Simulation summary

With mBEEF, we obtain for AlAu2Pd2(110) in I4/mmm, No. 139 (8.2 Å film) a work function of 4.99 eV.

Calculations on IrNb(001) in P2_1/m, No. 11 (19.5 Å film) with optPBE-vdW yield a work function of 4.21 eV.

With DFT-PBEsol, we obtain for a (110) slab of AlWTaTi (about 12 Å thick, with Cu for the outermost Al) a work function of 4.64 eV.

Calculations on a (010) slab of AgPd5Ca6 (about 15 Å thick ({110} on the underlying cubic axes), with La for the outermost Ca) with DFT-PBEsol yield a work function of 2.78 eV.

Calculations on a (110) film of SnAu (about 15 Å thick, with Al for the outermost Sn) with hybrid DFT (HSE06) yield a work function of 4.70 eV.

Calculations on the (10-10) surface of RuB in P63/mmc (12.3 Å film) with HSE12s yield a work function of 5.14 eV.

With DFT (LDA), we obtain for InBaSb(100) in Pnma, No. 62 (8.2 Å film) a work function of 3.62 eV.

Calculations on Mg4Sr(110) in I4/m, No. 87 (20.3 Å film) with rev-vdW-DF2 yield a work function of 3.92 eV.

Calculations on a bromine substitutional on selenium (Br(Se)) in a sheet of ScSbSeTe2 (1 in 4) with DFT-PBEsol yield a work function of 4.17 eV.

Calculations on Sn2TaTi3(10-10) in P-3m1, No. 164 (16.1 Å film) with hybrid DFT (HSE06) yield a work function of 4.21 eV.

Calculations on the (010) surface of Ru3Ga2Al in Cmmm (12.7 Å film) with r2SCAN+SOC yield a work function of 4.69 eV.

Calculations on CuAg2Mg(100) in I-4m2, No. 119 (9.8 Å film) with DFT (r2SCAN) yield a work function of 3.95 eV.

With hybrid DFT (HSE06), we obtain for Al2VTi3N2(11-20) in P3m1, No. 156 (4.4 Å film) a work function of 3.69 eV.

Calculations on In4Mg4Ba5(101) in C2/m, No. 12 (9.4 Å film) with r2SCAN+SOC (remark: doubtful: the cells may differ in a second way, such as a distortion that only some of them made, so their differences needn't come from the stated change) yield a work function of 2.26 eV.

Calculations on PdCo3Fe4(110) in I4_1/amd, No. 141 (6.1 Å film) with DFT-PBEsol yield a work function of 4.95 eV.

With hybrid DFT (HSE06), we obtain for a (110) slab of nickel monoselenide (about 9 Å thick, with S for the outermost Se) a work function of 5.04 eV.